{"compound": "low-density a-InGaZnO4 (ρ = 4.75 g/cm³)", "system": "O atom (bonded to 2 In and 1 Ga; 3.94 Å from the defect) at interstitial H (charge +1; as a hydroxyl; nearest metals In at 2.6 Å, In at 2.6 Å, Ga at 2.8 Å, Zn at 3.4 Å and In at 3.5 Å)", "method": "DFT-r2SCAN", "remark": "not checked against measurements; a learned potential made the glass; without the cell's charged background, about 0.2 eV higher per unit of positive charge; with the core hole its sign may differ", "initial-state O 1s core-level binding energy shift relative to the O average in the defect-free film [eV]": -0.07, "initial-state O 1s core-level binding energy shift relative to the same atom in the defect-free structure [eV]": -0.02}